formula & space group & system & method & remark & result \\
\hline
Sc$_3$S$_2$ & R$\bar{3}$m, No. 166 & neutral interstitial argon atom (Ar$_\text{i}$), 35-atom simulation cell, Sc-rich chemical potentials & PBEsol & - & formation energy 3.57 eV \\
ordered Mg$_{0.25}$Cd$_{0.25}$Zn$_{0.5}$O & Cmmm, No. 65 & neutral cadmium-site vacancy (V$_\text{Cd}$), 32-atom supercell, referenced to the pure elements & r2SCAN & - & formation energy 4.38 eV \\
BaNiSn & P213 & (001) surface, 13.7 Å film & MGGAC & - & DOS within ~0.2 eV of E$_F$ 0.416 states/eV per atom \\
NpOI & P4/nmm, No. 129 & - & LDA+U & doubtful & DOS within ~0.4 eV of E$_F$ 0.006 states/eV per atom \\
Nb$_6$Ni$_7$ & - & (10$\bar{1}$1)-oriented film, thickness ≈ 8 Å, Zr substituted for the outermost Nb & r2SCAN & - & calculated band gap 0.00 eV \\
InMnGaF$_6$ & P312, No. 149 & (11$\bar{2}$0) surface plane, 8.1 Å thick film & PBEsol & - & highest spin moment of any atom 4.328 μB \\
Ag$_8$Al & I4/mmm, No. 139 & (100) surface plane, 17.1 Å thick film & HSE06 & doubtful: it includes the strain energy of another functional's geometry & surface energy per unit area 0.92 J/m² \\
post-perovskite CaIrO$_3$ & - & - & LDA & doubtful: it includes the strain energy of another functional's geometry & ΔE$_f$ -2.06 eV atom⁻¹ \\
1T-NbTe$_2$ & P$\bar{3}$m1, No. 164 & substitutional titanium impurity at the niobium site (Ti$_\text{Nb}$), 1 in every 9 substituted & LDA & - & DOS within ~0.4 eV of E$_F$ 0.623 states/eV per atom \\
GaAl2PSb2 & Imm2 & - & r2SCAN+SOC & - & calculated band gap 0.66 eV \\
MgPd$_6$Ag$_5$ & Cmmm, No. 65 & - & EAM (force field) & doubtful: it relaxed to a cell whose proportions differ from the given one's by over 8% & lowest zone-center optical phonon frequency (negative if imaginary) 79.12 1/cm \\
GaAlBAs$_3$ & Cm, No. 8 & (010) surface plane, 5.6 Å thick film & WC & doubtful: it includes the strain energy of another functional's geometry & surface energy per unit area 0.85 J/m² \\
BaN6 & P21/m & As substituting for N (site 5 of 6), 1 in 48 & HSE06 & doubtful: two programs disagree under PBEsol & average distance from the dopant site to its 2 nearest neighbors 1.626 Å \\
Pd$_3$AuBi$_2$Sb$_6$ & R$\bar{3}$, No. 148 & (0001) surface plane, 11.1 Å thick film & r2SCAN & - & surface energy per unit area 0.78 J/m² \\
Sc$_2$SbSe & Pmmn, No. 59 & (001) surface plane, 13.8 Å thick film & PBEsol & - & calculated band gap 0.00 eV \\
NbW4CN4 & P3m1 & P substituting for N (site 3 of 4), 8.33% P & r2SCAN+SOC & - & DOS within ~0.4 eV of E$_F$ 0.389 states/eV per atom \\
SnSeTe & C2/m, No. 12 & (110) surface plane, 3.8 Å thick film & HSE12s+SOC & - & calculated band gap 1.74 eV \\
Sr2MgPd3Ge4 & C222 & - & r2SCAN & - & unit-cell parameter a 6.206 Å; lattice parameter b 6.211 Å; c 10.61 Å \\
NbNi$_2$Te$_2$Se & P2$_1$/m, No. 11 & 2D form, 1 ML & HSE03+SOC & - & DOS within ~0.2 eV of E$_F$ 0.233 states/eV per atom \\
Y$_2$Ni$_4$GaGe$_3$ & P$\bar{4}$m2, No. 115 & - & r2SCAN+rVV10 & - & cell volume per atom 15.6 Å³ per atom \\
LaPtBi & P6$_3$mc, No. 186 & - & r2SCAN & - & cell volume per atom 26.6 Å³ per atom \\
SrMg6Ga2 & P4/mmm & neutral Mg vacancy (site 3 of 3), 36-atom cell & rev-vdW-DF2 & - & DOS within ~0.4 eV of E$_F$ 0.425 states/eV per atom \\
ordered AlAs$_{0.8}$Sb$_{0.2}$ & Imm2, No. 44 & - & r2SCAN & - & ΔE$_f$ -0.54 eV atom⁻¹ \\
RbScTl2I6 & R3 & neutral I vacancy (site 2 of 2), 30-atom cell & HLE17 & - & M$_{tot}$ per cell 1 μB; highest spin moment of any atom 0.562 μB \\
La2Pt3Sn & P63/mmc & Al substituting for Sn, 1 in 6 & r2SCAN & - & substitutional energy -0.17 eV \\
Mg$_4$RhNi & P4/mmm, No. 123 & - & HSEsol & doubtful & DOS within ~0.2 eV of E$_F$ 0.325 states/eV per atom \\
AuCuIn$_4$ & P4/mmm, No. 123 & (101) surface plane, 14.8 Å thick film & WC & - & DOS within ~0.2 eV of E$_F$ 0.393 states/eV per atom \\
K$_2$AgAuSe$_2$ & Amm2, No. 38 & - & r2SCAN & - & bulk modulus B 34 GPa \\
CsLiHgSe2 & Cmme & Cu substituting for Hg, 1 in 6 & r2SCAN+D3(BJ)-ATM & - & calculated largest energy gap near the Fermi level 2.334 eV; calculated HOMO-LUMO gap 0.043 eV \\
NbCu$_2$ & P6/mmm, No. 191 & (11$\bar{2}$0) surface plane, 6.4 Å thick film & optB86b-vdW & - & WF 4.94 eV \\
TaWMo$_5$ & I4mm, No. 107 & neutral molybdenum-on-tantalum antisite (Mo$_\text{Ta}$), 35-atom supercell, referenced to the pure elements & SevenNet-l3i5 (machine-learned potential) & - & formation energy 0.57 eV \\
Rh2NiAl4 & R-3m & - & r2SCAN+rVV10 & - & cell volume per atom 14.1 Å³ per atom \\